First-principles data

crystal; space group; system; theory; remark; electronic DOS in a window of about ±0.4 eV centered on the Fermi energy [states/eV per atom]
mitrofanovite Pt3Te4; R-3m; Co substituting for Pt (next to 3 Pt and 3 Te), 1 in 12; r2SCAN; -; 0.358
BiHfSr2O6; C2/m; -; r2SCAN; doubtful: the average over energy may be far from the value at the Fermi level itself, and can even change the other way; 0.207
GaAgTe2; Pmn21; -; HSE06; -; 0.036
VTi3Ge4Si4; C2; neutral Si on the Ge site (next to 3 Ge, 2 Si, 2 Ti and 3 V), simulation box of 36 atoms; PBEsol; -; 0.345
Ta4C2SiGe; P-6m2; neutral C vacancy, 32-atom cell; HSE06; -; 0.321
SnGa2Au5La; P4/mmm; neutral missing Sn atom, simulation box of 36 atoms; HISS; -; 0.291
RuZrSi; Cc; neutral missing Si atom (next to 3 Ru and 6 Zr), simulation box of 36 atoms; AM05; -; 0.512
Ga4Ir2RuSr; R-3m; Ca incorporated on the Sr sublattice, 1 out of 4; BEEF-vdW; -; 0.395
Ga10PdSr2; I4/mmm; -; r2SCAN; doubtful; 0.249
ordered W0.6Mo0.4Ge0.4Si1.6; C2/m; Zn incorporated on the Ge sublattice, 1 out of 6; PBEsol; -; 0.216
SnSiGe2C; Cm; -; BLYP; -; 0.126
Ta3Nb2C5; Immm; -; r2SCAN; -; 0.330
Sr4PSe2; Cmcm; As incorporated on the P sublattice, 1 out of 6; r2SCAN; -; 0.414
Sn4Ag; Ccce; -; revTPSS; -; 0.469
C15 TiCo2; Fd-3m; Ca substituting for Co, 1 in 16; PBEsol; -; 1.419
Y4LuP5; I4/m; -; TM; -; 0.112
HfPdTe4; P-3m1; Cl substituting for Te (next to 3 Pd), 1 in 16; LDA; -; 0.423
NiAs-type AlP; P63/mmc; -; SCAN; -; 0.152
Ga6NSb3As2; Pm; -; SOGGA; -; 0.160
CuAu3Ba2As4; C222; -; r2SCAN; -; 0.352
HfMoN; P4/nmm; -; MS0; -; 0.384
Nb5Pt4Cu; P4/mmm; neutral Pt vacancy (site 1 of 2), 40-atom cell; r²SCAN+SOC; -; 0.732
AlPtSr2; R3m; -; PBEsol; -; 0.825
Pt3B; P6322; C incorporated on the B sublattice, 1 out of 6; HSE12; -; 0.238